## tetragonal LaAgIn5 (space group P4/mmm)
HSEsol results
elastic constant C33: 106.1 GPa
elastic constant C44: 18.90 GPa
Poisson's ratio (Hill average): 0.315
longitudinal speed of sound in a polycrystal: 3.491 km/s
transverse speed of sound in a polycrystal: 1.815 km/s
elastic Debye temperature: 206.9 K